With HSE, we obtain for substitutional Cu on the Si site (Cu_Si) in alpha-quartz SiO₂ (P3₂21, #154) (charge 0, spin 3/2, about C2 symmetry, nucleus: Si with 4 O at 1.61 to 1.63 Å, 3.11 Å from the atom with the most spin, mean of 2 alike, the lower in isotropic coupling's size of 2 such) a net spin on the atom (in its Voronoi cell) of 0.007 electrons, a net p spin on the atom (in its PAW sphere) of 0.002 electrons and a net d spin on the atom (in its PAW sphere) of 0.005 electrons.

Calculations on substitutional Fe on the Si site (Fe_Si) in β-Si₃N₄ (charge -1, spin 5/2, about Cs symmetry, nucleus: Si with 4 N at 1.69 to 1.75 Å, 3.11 Å from the atom with the most spin, mean of 2 alike) with PBEsol on HSE06 geometries yield a net spin on the atom (in its Voronoi cell) of 0.021 electrons.

Calculations on the vanadium interstitial in diamond cubic Si (charge 0, spin 5/2, about Td symmetry, nucleus: Si with 4 Si at 2.35 to 2.36 Å, 4.51 Å from the atom with the most spin, mean of 12 alike) with r²SCAN on HSE06 geometries (remark: the ground state is unsure) yield a net spin on the atom (in its Voronoi cell) of 0.011 electrons.

With HSE, we obtain for F on C's site next to P on Si's site in 4H-SiC (P63mc) (4H polytype, charge +1, spin 1/2, on the hexagonal site of Si and the quasi-cubic site of C, about C1 symmetry, nucleus: F with 2 Si at 1.77 Å, part of the defect, 2.58 Å from the atom with the most spin) a net spin on the atom (in its Voronoi cell) of 0.071 electrons, a net s spin on the atom (in its PAW sphere) of 0.004 electrons and a net p spin on the atom (in its PAW sphere) of 0.017 electrons.

With PBEsol on HSE06 geometries, we obtain for the H–O complex (Hᵢ–Oᵢ) in monoclinic HfO₂ (charge 0, spin 1/2, about C1 symmetry, nucleus: Hf with 8 O at 2.04 to 2.30 Å, 2.18 Å from the atom with the most spin) (remark: this charge is never the stable one) a net spin on the atom (in its Voronoi cell) of -0.004 electrons.

With HSE, we obtain for the O–vacancy complex (O_N–V_Al) in w-AlN (charge 0, spin 1, about Cs symmetry, nucleus: Al with 4 N at 1.87 to 1.89 Å, 1.87 Å from the atom with the most spin, mean of 2 alike, the lower in isotropic coupling's size of 2 such) a net spin on the atom (in its Voronoi cell) of -0.001 electrons, a net s spin on the atom (in its PAW sphere) of -0.003 electrons, a net p spin on the atom (in its PAW sphere) of -0.005 electrons and a net d spin on the atom (in its PAW sphere) of 0.004 electrons.

With DD-PBE0 on HSE06 geometries, we obtain for the B–H complex (B_Ge–Hᵢ) in zinc-blende Si₀.₅Ge₀.₅ (an ordered alloy, charge -1, spin 1/2, about C3v symmetry, nucleus: Ge with 4 Si at 2.40 to 2.41 Å, 5.87 Å from the atom with the most spin, mean of 3 alike) (remark: this charge is never the stable one; probably depends on the cell's size) a net spin on the atom (in its Voronoi cell) of 0.015 electrons.

With PBEsol on HSE06 geometries, we obtain for the H–H complex (Hᵢ–Hᵢ) in monoclinic ZrO₂ (P2₁/c, #14) (charge -1, spin 1/2, about C1 symmetry, nucleus: Zr with 7 O at 2.08 to 2.26 Å, 3.24 Å from the atom with the most spin) (remark: this charge is never the stable one) a net spin on the atom (in its Voronoi cell) of 0.124 electrons.

With HSE, we obtain for substitutional Ti on the Si site (Ti_Si) in sinoite (Si₂N₂O) (charge -2, spin 1, about C1 symmetry, nucleus: Ti with 1 O at 1.91 Å and 3 N at 2.05 to 2.08 Å, part of the defect and with the most spin) (remark: this charge is never the stable one; the ground state is unsure) a net spin on the atom (in its Voronoi cell) of 1.635 electrons, a net s spin on the atom (in its PAW sphere) of 0.012 electrons, a net p spin on the atom (in its PAW sphere) of 0.013 electrons and a net d spin on the atom (in its PAW sphere) of 1.521 electrons.

With HSE, we obtain for the vacancy–vacancy complex (V_Ge–V_Ge) in diamond-cubic Ge (Fd-3m, #227) (at the measured lattice, charge -3, spin 1/2, about C1 symmetry, nucleus: Ge with 3 Ge at 2.49 to 2.53 Å, 4.28 Å from the atom with the most spin) (remark: probably depends on the cell's size; sensitive to the k-mesh) a net spin on the atom (in its Voronoi cell) of -0.037 electrons, a net s spin on the atom (in its PAW sphere) of -0.011 electrons and a net p spin on the atom (in its PAW sphere) of -0.013 electrons.

Calculations on the Hf vacancy (V_Hf) in ordered Hf₀.₅Zr₀.₅O₂ (Pc, #7) (polar orthorhombic phase, Hf and Zr in alternate (001) planes, charge -3, spin 1/2, about C1 symmetry, nucleus: Hf with 7 O at 2.04 to 2.26 Å, 3.21 Å from the atom with the most spin) with DD-PBE0 on HSE06 geometries (remark: this charge is never the stable one) yield a net spin on the atom (in its Voronoi cell) of -0.002 electrons.

Calculations on W on Ti's site in rutile TiO2 (P42/mnm) (charge +1, spin 1/2, about D2h symmetry, nucleus: Ti with 6 O at 1.93 to 1.99 Å, 2.98 Å from the atom with the most spin, mean of 2 alike) with DD-PBE0 on HSE06 geometries yield a net spin on the atom (in its Voronoi cell) of 0.054 electrons.